Calculated properties

PBEsol on r²SCAN geometries predicts that an extra V atom in amorphous Ta50Si20N30 (relaxed from the largest voids, mean over sites) (remark: the same calculation in r2SCAN missed its lab check; a learned potential made the glass; an estimate, as the glass settled further at some sites; single hops understate the barrier to diffusion) has an insertion energy at the transition state of the easiest hop, with respect to bulk V of 1.15 eV. PBEsol on r²SCAN geometries predicts that an extra Ga atom in amorphous Ni50Ta50 (relaxed from the largest voids, mean over sites) (remark: not checked against measurements; a learned potential made the glass; some hops end in hardly any well) has an insertion energy at the transition state of the easiest hop, with respect to bulk Ga of 1.26 eV. PBEsol on r²SCAN geometries gives an extra Rh atom in amorphous Ru46W28N26 (relaxed from the largest voids, mean over sites) (remark: the same calculation in r2SCAN missed its lab check; a learned potential made the glass; the glass settled further at some sites; an estimate, as the glass settled further at some sites; single hops understate the barrier to diffusion) an insertion energy at the transition state of the easiest hop, with respect to bulk Rh of 1.83 eV. RPBE on r²SCAN geometries predicts that Y_i in amorphous TiN (relaxed from the largest voids, mean over sites) (remark: the same calculation in r2SCAN missed its lab check; a learned potential made the glass; an estimate, as the glass settled further at some sites; single hops understate the barrier to diffusion) has an insertion energy at the transition state of the easiest hop, with respect to bulk Y of 1.81 eV. r²SCAN gives an extra Bi atom in amorphous Ta4N5 (relaxed from the largest voids, mean over sites) (remark: this method missed its lab check; a learned potential made the glass; an estimate, as the glass settled further at some sites; single hops understate the barrier to diffusion) an insertion energy at the transition state of the easiest hop, with respect to bulk Bi of 5.56 eV. r²SCAN predicts that Ge_i in amorphous TiB₂ (relaxed from the largest voids, mean over sites) (remark: this method missed its lab check; a learned potential made the glass; other atoms move most in some hops; the glass settled further at some sites; an estimate, as the glass settled further at some sites; some hops end in hardly any well; some hops don't start from their lowest state; single hops understate the barrier to diffusion) has an insertion energy at the transition state of the easiest hop, with respect to bulk Ge of 2.98 eV. PBEsol on r²SCAN geometries gives P_i in amorphous Cu₅₀Zr₅₀ (relaxed from the largest voids, mean over sites) (remark: not checked against measurements; a learned potential made the glass; some hops end in hardly any well) an insertion energy at the transition state of the easiest hop, with respect to bulk P of -1.40 eV.